Computed values

compound; symmetry; system; method; remark; result
beta-Ga2O3; -; V_O defect, on the O site with 3 Ga neighbours at a mean 1.91 Å, net spin 1 μB at charge +1 and 0 μB at charge 0, in a metastable form at charge 0; r2SCAN; "one charge is never the lowest (negative U); such values missed their lab check"; "E(q = +1, Req of q = 0) − E(q = +1, Req of q = +1) 1.24 eV; electron–phonon coupling strength (Huang–Rhys factor) in charge state +1, from the geometry of charge state 0 45; effective phonon energy at charge +1, +1/0 configuration coordinate 23 meV; E(q = 0, Req of q = +1) − E(q = 0, Req of q = 0) 1.09 eV; electron–phonon coupling strength (Huang–Rhys factor) in charge state 0, from the geometry of charge state +1 37; effective phonon energy at charge 0, +1/0 configuration coordinate 24 meV"
monoclinic HfO2; No. 14; N_i defect, net spin 1 μB at charge -2 and 0 μB at charge -3; r2SCAN; "one charge is never the lowest (negative U); the same atoms are lower as another defect; such values missed their lab check"; "E(q = -2, Req of q = -3) − E(q = -2, Req of q = -2) 1.58 eV; electron–phonon coupling strength (Huang–Rhys factor) in charge state -2, from the geometry of charge state -3 70; effective phonon energy at charge -2, -2/-3 configuration coordinate 20 meV; E(q = -3, Req of q = -2) − E(q = -3, Req of q = -3) 1.73 eV; electron–phonon coupling strength (Huang–Rhys factor) in charge state -3, from the geometry of charge state -2 72; effective phonon energy at charge -3, -2/-3 configuration coordinate 21 meV"
zinc-blende GaAs; F-43m; vacancy of As, net spin 0 μB at charge +1 and 1 μB at charge 0; HISS; "one charge is never the lowest (negative U); such values missed their lab check"; "E(q = +1, Req of q = 0) − E(q = +1, Req of q = +1) 0.44 eV; electron–phonon coupling strength (Huang–Rhys factor) in charge state +1, from the geometry of charge state 0 34; effective phonon energy at charge +1, +1/0 configuration coordinate 13 meV; E(q = 0, Req of q = +1) − E(q = 0, Req of q = 0) 0.48 eV; electron–phonon coupling strength (Huang–Rhys factor) in charge state 0, from the geometry of charge state +1 35; effective phonon energy at charge 0, +1/0 configuration coordinate 14 meV"
zinc-blende SiGe; -; F_i defect, an ordered alloy, net spin 0 μB at charge +1 and 1 μB at charge 0; r2SCAN; "the same atoms are lower as another defect; one charge is never the lowest (negative U); from an extrapolated curve; such values missed their lab check"; "E(q = 0, Req of q = +1) − E(q = 0, Req of q = 0) 0.16 eV; electron–phonon coupling strength (Huang–Rhys factor) in charge state 0, from the geometry of charge state +1 12"
low quartz (SiO2); -; (As_Si + H_i) complex, net spin 0 μB at charge +2 and 1 μB at charge +1; HSE06; "it has rearranged away from the named sites; one charge is never the lowest (negative U); the pair isn't bound at some charges; such values missed their lab check"; "E(q = +2, Req of q = +1) − E(q = +2, Req of q = +2) 3.35 eV; E(q = +1, Req of q = +2) − E(q = +1, Req of q = +1) 3.09 eV"
4H-SiC; P63mc; F on C's site, on the quasi-cubic site of C, net spin 0 μB at charge +1 and 1 μB at charge 0; r2SCAN; such values missed their lab check; "E(q = +1, Req of q = 0) − E(q = +1, Req of q = +1) 0.76 eV; electron–phonon coupling strength (Huang–Rhys factor) in charge state +1, from the geometry of charge state 0 14; effective phonon energy at charge +1, +1/0 configuration coordinate 52 meV; effective phonon energy at charge 0, +1/0 configuration coordinate 36 meV; FWHM at 0 K of the luminescence from hole capture by a centre of charge 0 0.43 eV"
Al1 N1; -; N_Al defect, net spin 0 μB at charge +2 and 1 μB at charge +1; r2SCAN; such values missed their lab check; "E(q = +2, Req of q = +1) − E(q = +2, Req of q = +2) 0.73 eV; electron–phonon coupling strength (Huang–Rhys factor) in charge state +2, from the geometry of charge state +1 13; effective phonon energy at charge +2, +2/+1 configuration coordinate 49 meV; E(q = +1, Req of q = +2) − E(q = +1, Req of q = +1) 2.27 eV; electron–phonon coupling strength (Huang–Rhys factor) in charge state +1, from the geometry of charge state +2 51; effective phonon energy at charge +1, +2/+1 configuration coordinate 42 meV"
corundum (Al2O3); -; Cr_Al defect, net spin 1 μB at charge +2 and 2 μB at charge +1; HSE06; such values missed their lab check; "E(q = +2, Req of q = +1) − E(q = +2, Req of q = +2) 1.08 eV; electron–phonon coupling strength (Huang–Rhys factor) in charge state +2, from the geometry of charge state +1 14; effective phonon energy at charge +2, +2/+1 configuration coordinate 64 meV; E(q = +1, Req of q = +2) − E(q = +1, Req of q = +1) 1.23 eV; electron–phonon coupling strength (Huang–Rhys factor) in charge state +1, from the geometry of charge state +2 17; effective phonon energy at charge +1, +2/+1 configuration coordinate 63 meV"
O1 Zn1; -; V_O defect, net spin 0 μB at charge +2 and 1 μB at charge +1; HISS; "one charge is never the lowest (negative U); such values missed their lab check"; "E(q = +2, Req of q = +1) − E(q = +2, Req of q = +2) 1.32 eV; electron–phonon coupling strength (Huang–Rhys factor) in charge state +2, from the geometry of charge state +1 74; effective phonon energy at charge +2, +2/+1 configuration coordinate 16 meV; effective phonon energy at charge +1, +2/+1 configuration coordinate 17 meV; FWHM at 0 K of the luminescence from hole capture by a centre of charge +1 0.43 eV"
InGaZnO4; P2/m; N on O's site, with its cations ordered, on the O site with 2 Ga + 2 Zn neighbours at a mean 1.99 Å, net spin 2 μB at charge +3 and 1 μB at charge +2; HSE06; "one charge is never the lowest (negative U); the spin is unsure; an unsure charge correction; such values missed their lab check"; "E(q = +3, Req of q = +2) − E(q = +3, Req of q = +3) 1.34 eV; electron–phonon coupling strength (Huang–Rhys factor) in charge state +3, from the geometry of charge state +2 56; effective phonon energy at charge +3, +3/+2 configuration coordinate 20 meV; E(q = +2, Req of q = +3) − E(q = +2, Req of q = +2) 1.60 eV; electron–phonon coupling strength (Huang–Rhys factor) in charge state +2, from the geometry of charge state +3 61; effective phonon energy at charge +2, +3/+2 configuration coordinate 23 meV"
Ga1 N1; -; Rh_i defect, net spin 2 μB at charge +1 and 1 μB at charge 0; DD-r2SCAN; "from an extrapolated curve; such values missed their lab check"; E(q = 0, Req of q = +1) − E(q = 0, Req of q = 0) 1.90 eV
Hf1 O4 Zr1; No. 7; V_O defect, on the O site with 2 Hf + 1 Zr neighbours at a mean 2.11 Å, net spin 0 μB at charge +2 and 1 μB at charge +1; HISS; such values missed their lab check; "E(q = +2, Req of q = +1) − E(q = +2, Req of q = +2) 1.27 eV; electron–phonon coupling strength (Huang–Rhys factor) in charge state +2, from the geometry of charge state +1 41; effective phonon energy at charge +2, +2/+1 configuration coordinate 26 meV; E(q = +1, Req of q = +2) − E(q = +1, Req of q = +1) 1.27 eV; electron–phonon coupling strength (Huang–Rhys factor) in charge state +1, from the geometry of charge state +2 40; effective phonon energy at charge +1, +2/+1 configuration coordinate 27 meV"
beta-Si3N4; -; Se_N defect, on the N site with 3 Si neighbours at a mean 1.74 Å, net spin 1 μB at charge -2 and 0 μB at charge -3; HSE06; "it has rearranged away from the named sites; one charge is never the lowest (negative U); such values missed their lab check"; "E(q = -2, Req of q = -3) − E(q = -2, Req of q = -2) 1.37 eV; E(q = -3, Req of q = -2) − E(q = -3, Req of q = -3) 1.05 eV"
zinc-blende ZnS; No. 216; Sn_Zn defect, net spin 1 μB at charge +1 and 0 μB at charge 0; HISS; such values missed their lab check; "E(q = +1, Req of q = 0) − E(q = +1, Req of q = +1) 0.66 eV; electron–phonon coupling strength (Huang–Rhys factor) in charge state +1, from the geometry of charge state 0 36; effective phonon energy at charge +1, +1/0 configuration coordinate 17 meV; E(q = 0, Req of q = +1) − E(q = 0, Req of q = 0) 0.68 eV; electron–phonon coupling strength (Huang–Rhys factor) in charge state 0, from the geometry of charge state +1 35; effective phonon energy at charge 0, +1/0 configuration coordinate 18 meV"
diamond (C); -; Mo_C defect, net spin 0 μB at charge +2 and 1 μB at charge +1; DD-r2SCAN; such values missed their lab check; "E(q = +2, Req of q = +1) − E(q = +2, Req of q = +2) 1.07 eV; electron–phonon coupling strength (Huang–Rhys factor) in charge state +2, from the geometry of charge state +1 25; effective phonon energy at charge +2, +2/+1 configuration coordinate 42 meV; E(q = +1, Req of q = +2) − E(q = +1, Req of q = +1) 0.67 eV; electron–phonon coupling strength (Huang–Rhys factor) in charge state +1, from the geometry of charge state +2 24; effective phonon energy at charge +1, +2/+1 configuration coordinate 27 meV"
A-type La2O3; -; Mn_La defect, net spin 3 μB at charge +1 and 4 μB at charge 0, in a metastable form at charge 0; DD-r2SCAN; "one charge is never the lowest (negative U); such values missed their lab check"; "E(q = +1, Req of q = 0) − E(q = +1, Req of q = +1) 1.49 eV; electron–phonon coupling strength (Huang–Rhys factor) in charge state +1, from the geometry of charge state 0 36; effective phonon energy at charge +1, +1/0 configuration coordinate 38 meV; E(q = 0, Req of q = +1) − E(q = 0, Req of q = 0) 1.69 eV; electron–phonon coupling strength (Huang–Rhys factor) in charge state 0, from the geometry of charge state +1 44; effective phonon energy at charge 0, +1/0 configuration coordinate 35 meV"